First-principles data

## SrPd2As2 in I4/mmm, at 8 GPa
MACE-MPA-0 (machine-learned potential) results
volume: 18.7 A^3/atom